Calculated properties

| Formula | System | Functional | Remark | ¹⁷O C_Q [MHz] |
|---|---|---|---|---|
| low-density amorphous structure of InGaZnO4 at 5.24 grams per cubic centimetre | O atom (bonded to 2 In, 1 Ga and 1 Zn; to 2 In and 1 Ga without the defect; 2.85 Å from the defect) at an O vacancy holding one H (charge +1; as H on metal; the missing O was bonded to 2 Ga and 1 Zn; nearest metals Ga at 1.7 Å, Zn at 1.8 Å, Ga at 2.8 Å, Zn at 3.4 Å and Ga at 3.7 Å) | LAK on r2SCAN geometries | such values missed their lab check; a learned potential made the glass; the structure isn't a minimum in HSE06; includes a lasting rearrangement of the glass | -2.30 |